First-principles data

## LiZrCuAu3 in R3m
DFT (LDA) results
remark: doubtful: it includes the strain energy of another functional's geometry
energy of mixing from LiZrCu4 and LiZrAu4 in the F-43m structure: -60.97 meV/atom